{"compound": "CdAl2Te4", "space_group": "I422, no. 97", "method": "PET-OMAD-S (machine-learned potential)", "V/N [Å3/atom]": 29.0}